First-principles data

We ran HSE06 on monoclinic Tl$_{2}$MgCl$_{4}$ (C2/m, no. 12) and found that its shortest nearest-neighbor distance is 2.466 angstrom.
We ran r2SCAN on monoclinic Zn$_{9}$Sc$_{2}$Ca (C2/m, no. 12) and found that its shortest nearest-neighbor distance is 2.568 angstrom.
When monoclinic NiCoZr$_{2}$ (P2$_{1}$/m, no. 11) is calculated with r2SCAN, the shortest nearest-neighbor distance is 2.614 angstrom.
When Pt7Sn3 (C2/m) is calculated with r2SCAN, the shortest nearest-neighbor distance is 2.704 angstrom.
When Ba2Mg3Pt2 (C2/m) is calculated with r2SCAN, the shortest nearest-neighbor distance is 2.728 angstrom.
We ran HSE06 on monoclinic SnPb$_{4}$Se$_{4}$Te (Cm, no. 8) and found that its shortest nearest-neighbor distance is 3.019 angstrom.
We ran HSE06 on monoclinic Al$_{2}$GaN$_{3}$ (C2/m, no. 12) and found that its shortest nearest-neighbor distance is 2.010 angstrom.
When monoclinic Ti$_{6}$C$_{5}$ (C2/m, no. 12) is calculated with r2SCAN, the shortest nearest-neighbor distance is 2.055 angstrom.
We ran HSE06 on InGaSe3 (Cc) and found that its shortest nearest-neighbor distance is 2.345 angstrom.
When Y2CrMoCSi2 (Cm) is calculated with r2SCAN, the shortest nearest-neighbor distance is 1.868 angstrom.
We ran r2SCAN on monoclinic InZr$_{3}$C (C2/m, no. 12) and found that its shortest nearest-neighbor distance is 2.222 angstrom.
We ran r2SCAN on monoclinic Zn$_{2}$CdS$_{3}$ (Cc, no. 9) and found that its shortest nearest-neighbor distance is 2.324 angstrom.
When monoclinic Zn$_{2}$Ni$_{4}$Y$_{2}$La (C2/m, no. 12) is calculated with r2SCAN, the shortest nearest-neighbor distance is 2.439 angstrom.
We ran HSE06 on BaNb2O6 (C2/m) and found that its shortest nearest-neighbor distance is 1.797 angstrom.
When monoclinic In$_{3}$Au$_{4}$Pd$_{2}$ (C2/c, no. 15) is calculated with r2SCAN, the shortest nearest-neighbor distance is 2.762 angstrom.
When monoclinic BiHfSr$_{2}$O$_{6}$ (P2$_{1}$/c, no. 14) is calculated with r2SCAN, the shortest nearest-neighbor distance is 2.080 angstrom.